Calculations on a T-phase (P42/nmc) HfO2 (100) film with 8 layers of metal ions and vacuum on both sides (bare surfaces, 2 × 1 lateral supercell, indices for lattice parameters 3.6, 3.6 and 5.2 Å) with r²SCAN on r²SCAN+rVV10 geometries (remark: not checked against measurements; the film left that phase as it relaxed, and what it became depends on the search) yield a surface excess energy per unit area relative to the parent crystal, averaged over both sides of 1.344 J/m², a total energy relative to the bulk m-phase (P21/c) of 533.2 meV per cation and a magnitude of the vacuum potential step across the slab of 0.00 eV.
With r²SCAN on r²SCAN+rVV10 geometries, we obtain for a polar o-phase (Pca21) Hf0.5Zr0.5O2 (011) film with 8 layers of metal ions and vacuum on both sides (polar axis along c, alternating Hf/Zr layers, substitution of 2 Cl for one O, 1 per face per 37 Å² cell, face polarity labels taken from the as-cut slab) (remark: not checked against measurements; the film left that phase as it relaxed, and what it became depends on the search) a surface excess energy per unit area, averaged over the top and bottom surfaces and referenced to the crystal and free HCl and H2O at 0 K of 0.725 J/m², an energy measured from bulk monoclinic (P21/c) and reservoirs of free HCl and H2O at 0 K of 266.6 meV per cation and a vacuum level on the side the polarization points toward minus that on the opposite side of -0.08 eV.
With LDA on r²SCAN+rVV10 geometries, we obtain for a polar o-phase (Pca21) ZrO2 (101) film with 8 layers of metal ions and vacuum on both sides (polar direction [001], 1×2 periodicity, adsorbed F⁻ (positive face) and F substituting for lattice O (negative face), each at 3 per 74 Å² cell) (remark: not checked against measurements; includes the effect of the field from its faces' net charge) a surface excess energy per unit area, averaged over the top and bottom surfaces and referenced to the crystal and free HF and H2O at 0 K of 0.926 J/m², an energy measured from bulk monoclinic (P21/c) and reservoirs of free HF and H2O at 0 K of 308.1 meV per cation and a ΔE_rxn per surface charge pair for bare slab + HF → modified slab + H2O of -3.383 eV.